DFT results

1. MgCdIn<sub>4</sub>O<sub>8</sub> (F-43m, no. 216): SevenNet-l3i5 (machine-learned potential) lowest q = 0 optical phonon frequency ν<sub>opt</sub> (minus sign if imaginary) 79.67 cm-1
2. orthorhombic ordered InSe<sub>0.125</sub>S<sub>0.125</sub>Te<sub>0.75</sub> (Cmm2), at 3 gigapascals: r2SCAN meta-GGA lattice parameter along the a axis 6.971 Å, b lattice parameter 11.54 Å, c 11.47 Å, ρ<sub>calc</sub> 6.462 g/cm^3, average nearest-neighbour interatomic distance 2.868 Å, shortest Te–neighbor distance in the first coordination shell 2.799 Å
3. ordered GeS<sub>0.25</sub>Se<sub>0.25</sub>Te<sub>0.5</sub> (C2/m): MACE-MPA-0 (machine-learned potential) bulk elastic modulus 56 GPa
4. In<sub>2</sub>S<sub>3</sub> (R-3, no. 148): r2SCAN meta-GGA theoretical minimum direct energy gap 1.150 eV; vs measured: In2S3 (β, I41/amd): smallest direct gap = 2.03 eV (300 K, optical)